compound	space group	system	functional	remark	result
Ni8Al2Si	I4/mmm	(116) surface, slab: large	RPBE	-	adsorption energy of OH by RPBE -0.30 eV; adsorption energy of CO by RPBE -1.93 eV; adsorption energy of OH less that of CO by RPBE 1.63 eV
Sc₂Hf₅NbN₈(101̄0) slab	P3̄m1	-	RPBE	-	adsorption energy of OH by RPBE -2.18 eV
LiNi₈Ga₃O₁₆(001) slab	P4̄m2	-	RPBE	-	adsorption energy of OH by RPBE 1.06 eV; adsorption energy of OOH by RPBE 3.85 eV; adsorption energy of OH less that of OOH by RPBE -2.79 eV
SrIr4Al2Si2	P4/mmm	(001) surface	RPBE	-	adsorption energy of OH by RPBE -1.44 eV; adsorption energy of H2O by RPBE -0.57 eV; adsorption energy of OH less that of H2O by RPBE -0.86 eV
TlRh₂O₄(010) slab	Pmmn	-	RPBE	relaxed again to a volume 8% larger than its try's	adsorption energy of OH by RPBE 1.58 eV